Simulation summary

compound  symmetry  case  method  remark  result
Ba6Bi3O2  #139  -  BEEF-vdW  -  volume 38.2 Å³/atom
Au2CdGeS3Te  #8  -  LDA  -  theoretical band gap 0.00 eV
Ni3In2  P-3m1  -  r²SCAN  -  lattice constant a 4.104 Å; lattice constant c 5.311 Å; density 8.696 g/cm³; mean distance to the nearest neighbour 2.502 Å
MoS2Se2Sn  #6  at 4 GPa  BEEF-vdW  -  volume 21.6 Å³/atom
As4Zr3  #220  -  BLYP  -  theoretical band gap 0.00 eV
Al4Cu2Pt  #12  -  MS0  -  density of states within about 0.2 eV of the Fermi level 0.346 states/eV per atom
Ca2Cl6Pb  #162  P-31m-type order, 33% pairs of dissimilar atoms  LDA  doubtful: it includes the strain energy of another functional's geometry  formation energy -2.14 eV/atom
Hf3Ru4Al  R-3m  -  rev-vdW-DF2  -  density of states within about 0.2 eV of the Fermi level 0.401 states/eV per atom